- α-quartz SiO2 (space group P3221), Mg on Si's site next to a vacancy of O, charge -1, spin 1/2, about C1 symmetry, nucleus: Si with 3 O at 1.61 to 1.62 Å, with the most spin: PBEsol on HSE06 geometries (remark: the isotropic part lacks core polarization) isotropic ²⁹Si hyperfine coupling a -964 MHz, axial ²⁹Si hyperfine coupling b (A∥ = a + 2b) -50.2 MHz
- Si, iridium at a substitutional site, charge 0, spin 1/2, about C3v symmetry, nucleus: Si with 4 Si at 2.35 to 2.36 Å, 7.62 Å from the atom with the most spin, mean of 3 alike: DD-PBE0 on HSE06 geometries (remark: rough, as it's sensitive to the k-mesh; the isotropic part lacks core polarization) isotropic ²⁹Si hyperfine coupling a -4.75 MHz, axial ²⁹Si hyperfine coupling b (A∥ = a + 2b) -1.16 MHz
- β-Si₃N₄ (space group P6₃/m), silicon-site vacancy, charge 0, spin 1, about Cs symmetry, nucleus: Si with 4 N at 1.73 to 1.74 Å, 4.38 Å from the atom with the most spin, mean of 2 alike: PBEsol on HSE06 geometries (remark: the isotropic part lacks core polarization) isotropic ²⁹Si hyperfine coupling a -0.54 MHz, axial ²⁹Si hyperfine coupling b (A∥ = a + 2b) -0.26 MHz
- 4H-SiC, phosphorus atom occupying a silicon lattice site paired with the carbon self-interstitial, 4H polytype, charge 0, spin 1/2, on the hexagonal site of Si, about Cs symmetry, nucleus: Si with 5 C at 1.86 to 2.21 Å, 2.21 Å from the atom with the most spin, mean of 2 alike: r2SCAN on HSE06 geometries (remark: the isotropic part lacks core polarization) isotropic ²⁹Si hyperfine coupling a -46.7 MHz, axial ²⁹Si hyperfine coupling b (A∥ = a + 2b) -3.12 MHz